Simulation summary

Formula; Space group; Case; Theory; Cutoff frequency for 50% of the phonon heat transport in 100 nm grains [cm-1]; Cutoff frequency for 90% of the phonon heat transport in 100 nm grains [cm-1]
AsO2; P-1; 600 K; r²SCAN+rVV10; 59; 300
Mg2ZnTeO6; R3; 600 K; r²SCAN; 77; 233
BaMn2P2; I4/mmm; 300 K; r²SCAN; 79; 172
ordered Sr0.8Ca0.2O; I4/m; 300 K; r²SCAN; 80; 197
TeO3; Pnna; 600 K; r²SCAN; 79; 224
rhombohedral GaF3; -; 600 K; r²SCAN; 93; 314
MnPd3O8; R-3m; 300 K; r²SCAN; 125; 271
CaTeO3; P21; at 300 K; r²SCAN; 31; 150
Y3ScS6; P2_1/m; 600 K; r²SCAN; 62; 155
spinel ZnIn2O4; Fd-3m; at 300 K; r²SCAN; 82; 185
CdSnGeAsP; P1; 600 K; r²SCAN; 51; 101
Li2Cu3(SeO3)2(SeO4)2; C2/c; 600 K; r²SCAN; 41; 145
ScAlO3; R-3; 300 K; r²SCAN; 146; 374
Ca2FeNbO6; P2_1/c; 600 K; r²SCAN+U; 94; 288
SrNiC2; Amm2; 600 K; r²SCAN; 106; 239
spinel MnIn2O4; -; 300 K; r²SCAN+U; 77; 197
CaTa2O3(PO4)2; C2/c; 600 K; r²SCAN; 70; 712
I-phase Cu2MoS4; -; 600 K; r²SCAN+rVV10; 63; 129
Cs2Al2O(PO4)2; P-1; 300 K; r²SCAN; 131; 536
MnAlO3; P-1; 600 K; r²SCAN+U; 139; 419
Ca3Mn2Ge3O12 garnet; I4_1/a; 300 K; r²SCAN+U; 80; 212
Cd2Ge2As3P; C2; 600 K; r²SCAN+rVV10; 44; 121
BaSi6ON8; Imm2; 300 K; r²SCAN; 227; 459
Mg2GaPN4; Pmn2_1; 600 K; r²SCAN; 122; 318